Simulation summary

Formula  Symmetry  System  Method  Remark  Result
a C vacancy near the interface of SiO2 on 4H-SiC(1-100)  -  5.6 Å into the 4H-SiC from interface 1, at a site bonded to 4 Si  HSE06  one site in one model; a metastable level; not converged with the cell's size; an unsure charge correction; this method missed its lab check; includes rebonding  vertical (-2 → -3) level relative to the valence band maximum of 4H-SiC 2.81 eV; Franck-Condon relaxation energy in charge state -3 after the vertical transition from -2 0.44 eV; vertical (-3 → -2) level relative to the valence band maximum of 4H-SiC 1.81 eV; Franck-Condon relaxation energy in charge state -2 after the vertical transition from -3 0.57 eV; configuration-coordinate difference ΔQ between the -2 and -3 charge states 2.1 amu^½ Å
gaseous RhBr(CO)  -  name: bromo(carbonyl)rhodium  r²SCAN-D4//ωB97X-D3(BJ)  not checked against measurements  ionization energy without geometry relaxation 9.20 eV; vertical electron affinity (VEA) 2.63 eV; adiabatic electron affinity 2.85 eV; vertical electron detachment energy of the anion 2.93 eV
bare Mo(110)  -  reaction MoO2Cl2 → MoOCl2* + O* at a full inhibitor layer of N,N-dimethylaniline (bound by PhNMe2 → C8H10N* + ½ H2; 2.0 per nm²), 1.54 nm² cell  optB88-vdW//r²SCAN+rVV10  not checked against measurements; an unconfirmed saddle  saddle-point energy relative to the isolated reactants -2.20 eV; barrier height measured from the adsorbed state 0.54 eV; change in transition-state energy on inhibition, inhibited minus uninhibited, most favourable site on each surface 2.43 eV
an O vacancy holding one H in amorphous In-Zn oxide (In:Zn = 1:5)  -  mean over 3 sites with 2 In + 2 Zn around the site  HSE06  a learned potential made the glass; not checked against measurements; in r2SCAN it would probably ionise first at some sites  min. single-hop energy barrier for hydroxyl formation from H bound to metal, charge state +1 1.35 eV
isolated neutral Fe–Rh diatomic system  -  screened-to-unscreened ratio of the internuclear potential, for the lowest state found  scalar-relativistic r²SCAN  not checked against measurements  screening function at r = 2 Å -0.000333
5-atom ruthenium cluster on the α-cristobalite SiO2(101) surface functionalized with 4.9 NH2 groups per nm²  -  lowest-energy isomer identified, without surface reaction  r²SCAN+rVV10  this method missed its lab check; may include a change of the surface itself; an atom lies within the surface; includes the cost of raising sunken adatoms to the surface; the surface is metastable, as it has a lower form  energy gain per atom on clustering of isolated adatoms (positive if clustering is favourable) 1.69 eV; adatom detachment energy (one atom, final state an isolated adatom) 2.84 eV
gaseous HCOOH  -  name: formic acid  r²SCAN-D4//ωB97X-D3(BJ)  this method's mean absolute error is over its lab check's limit  ionization energy without geometry relaxation 11.25 eV
isolated neutral Ru–Bi diatomic system  -  lowest unrestricted SCF solution located  scalar-relativistic r²SCAN  -  net number of unpaired electrons at 0.4 Å 1; net number of unpaired electrons at 0.45 Å 1; net number of unpaired electrons at 0.5 Å 1; net number of unpaired electrons at 0.6 Å 1; net number of unpaired electrons at 0.7 Å 1; net number of unpaired electrons at 0.8 Å 1
splitting of chemisorbed HCHO into adsorbed HCO and a hydrogen adatom on Si-terminated NiSi2(111)  -  -  RPBE//rev-vdW-DF2  not checked against measurements  reaction energy for separately adsorbed reactants and products 0.60 eV
Rh2 cluster adsorbed on monolayer MoSe2  -  -  r²SCAN+rVV10  this method missed its lab check; reactions weren't searched for, so a lower one may exist  relative energy of the surface-bond-cleaving geometry versus the lowest-lying intact geometry -0.89 eV
HZO  Pc  H–O defect pair (H(i)–O(i)), polar orthorhombic phase, Hf and Zr in alternate (001) planes, charge -3, atom: Zr with 1 H at 1.93 Å and 8 O at 2.06 to 2.76 Å, 1.9 Å from the defect  PBEsol ΔSCF on r²SCAN geometries  such values missed their lab check, which had only other elements  binding-energy shift of the Zr 3d photoemission peak from its position in the defect-free material -0.78 eV
the 180° domain wall on (110) in polar orthorhombic (Pca21) Zr0.75Hf0.25O2  -  with the tetragonal pattern reversed and the polar layers in register, cations ordered with one Hf in each 12-atom cell  HSE06 on r²SCAN+rVV10 geometries  not checked against measurements  areal energy density of the domain wall 194.8 mJ/m²; domain-wall propagation barrier for one step of the whole wall, O crossing the cation plane 56.4 mJ/m²
wurtzite aluminum nitride  -  H–N defect pair (H(i)–N(i)), charge 0, C1 symmetry, atom: the defect's N, with 1 H, 1 N and 2 Al as neighbours  r2SCAN  -  largest wavenumber from the one-atom partial Hessian (rest of the lattice frozen) 955 cm⁻¹; ν̃_E (intermediate-stiffness axis, all other atoms fixed) 912 cm⁻¹; Einstein-oscillator wavenumber ν̃_E for one atom vibrating along its axis of smallest force constant in an otherwise rigid lattice 621 cm⁻¹
HF on bare TiN(111) (Ti termination)  -  intact molecule, surface coverage 1.08 nm^-2  r²SCAN+rVV10  the slab's magnetism is unchecked; the slab's magnetism is probably much exaggerated; at best metastable, as a reacted form is lower in r2SCAN+rVV10  net atoms-in-molecules (Bader) charge on the adsorbate -0.31 e; change in work function on adsorption (ΔΦ) -0.02 eV; adsorbate magnetic moment, Hirshfeld spin analysis, magnitude 0.06 μB
amorphous InGaZnO4 (cooled at 3 K/ps)  -  O atom (bonded to 3 In and 1 Ga at 2.06 to 2.35 Å), defect-free, quenched sample 7  LAK on r²SCAN geometries  such values missed their lab check; a learned potential made the glass  ¹⁷O NMR quadrupolar coupling parameter C_Q 2.77 MHz
amorphous In-Ga-Zn oxide (In:Ga:Zn = 1:1:4)  -  O atom (bonded to 1 In and 3 Zn; 2.66 Å from the defect) at an O vacancy (charge 0; the missing O was bonded to 1 In and 3 Zn; nearest metals Zn at 1.5 Å, Zn at 1.7 Å, Zn at 1.8 Å, In at 2.3 Å and Zn at 3.3 Å)  LAK on r²SCAN geometries  such values missed their lab check; a learned potential made the glass  ¹⁷O NMR quadrupolar coupling parameter C_Q -1.49 MHz
tetragonal (P42/nmc) HfO2  -  clamped to the polar phase's (111) plane at -1% biaxial strain, in its own lowest orientation  PBEsol  not checked against measurements  smallest of the three pseudocubic lattice parameters 5.031 Å; intermediate pseudocubic lattice parameter 5.033 Å; longest pseudocubic lattice parameter 5.172 Å
germanium-I  -  N–N defect pair (N(Ge)–N(Ge)), at the measured lattice, charge 0, atom: N with 3 Ge at 1.94 Å, part of the defect  HSE06 ΔSCF on r²SCAN geometries  such values missed their lab check; one k-point can split like atoms by about 0.3 eV  N 1s core-level shift with respect to N_Ge in the -1 charge state 0.46 eV
surface reaction CHCCHCHC_ads → CCHCHC_ads + CH_ads over Ru(10-11)  -  -  harmonic transition-state theory on rev-vdW-DF2  this method missed its lab check on barriers  200 °C forward rate constant, log10(k/s⁻¹) 7.2; 300 °C forward rate constant, log10(k/s⁻¹) 8.2; 400 °C forward rate constant, log10(k/s⁻¹) 9.0; 300 °C reverse rate constant per site at unit coverages, log10(k/s⁻¹) -1.2
amorphous In-Ga mixed oxide with a molar In-to-Ga ratio of 1:2  -  In atom (with a share of the trapped electrons; neighbours O at 2.10, 2.14, 2.39 and 2.49 Å; nearest metal Ga at 2.75 Å; 1.9 Å from the defect) at an O vacancy (charge 0; the missing O was bonded to 2 In and 1 Ga; nearest metals Ga at 1.6 Å, In at 1.9 Å, In at 2.4 Å, Ga at 3.0 Å and Ga at 3.4 Å)  LAK ΔSCF on r²SCAN geometries  not checked against measurements; a learned potential made the glass  In 3d core-level binding energy shift relative to the In average in the defect-free film -0.30 eV
niobium nitride  Fm-3m  [110] tensile deformation with full transverse and shear relaxation  r2SCAN  in r2SCAN the structure is unstable, or nearly so, even before it's strained  energy relative to the unstrained structure at 1% tensile strain 0.7 meV atom⁻¹; energy relative to the unstrained structure at 2.5% tensile strain 4.8 meV atom⁻¹; energy relative to the unstrained structure at 5% tensile strain 18.8 meV atom⁻¹; energy relative to the unstrained structure at 6.2% tensile strain 28.1 meV atom⁻¹; energy relative to the unstrained structure at 6.6% tensile strain 30.9 meV atom⁻¹; energy relative to the unstrained structure at 6.9% tensile strain 33.0 meV atom⁻¹
gaseous MnOF2⁺  -  triplet, cation of: difluorooxomanganese  ωB97X-D3(BJ)  -  harmonic normal-mode frequency no. 1 of 6 counted from the lowest 131 cm⁻¹; harmonic normal-mode frequency no. 2 of 6 counted from the lowest 203 cm⁻¹; harmonic normal-mode frequency no. 3 of 6 counted from the lowest 261 cm⁻¹; harmonic normal-mode frequency no. 4 of 6 counted from the lowest 696 cm⁻¹; harmonic normal-mode frequency no. 5 of 6 counted from the lowest 835 cm⁻¹; harmonic normal-mode frequency no. 6 of 6 counted from the lowest 902 cm⁻¹
amorphous phase of In-Ga-Zn-O with 1:3:2 cation stoichiometry  -  In atom (bonded to 5 O; 3.77 Å from the defect) at an O vacancy holding one H (charge -1; as H on metal; the missing O was bonded to 3 Ga; nearest metals Ga at 1.4 Å, In at 2.1 Å, Zn at 2.4 Å, Ga at 3.3 Å and Ga at 3.4 Å)  r2SCAN  not checked against measurements; a learned potential made the glass; metals trap two of the electrons, and in HSE06 such forms are almost never as stable as charge +1; without the cell's charged background, about 0.2 eV higher per unit of positive charge; with the core hole its sign may differ  initial-state In 1s core-level binding energy shift relative to the In average in the defect-free film 0.15 eV; In 1s binding energy shift in the initial-state approximation, relative to the same atom without the defect -0.14 eV
gas-phase reaction Si(tBu)4 → Si(tBu)3 + tBu  -  -  a collision-limit estimate on r²SCAN-D4//PBE0-D3(BJ)  not checked against measurements  maximum possible log10 k∞ at 200 °C, k∞ in s⁻¹ -4.1; maximum possible log10 k∞ at 300 °C, k∞ in s⁻¹ 0.5; maximum possible log10 k∞ at 400 °C, k∞ in s⁻¹ 3.7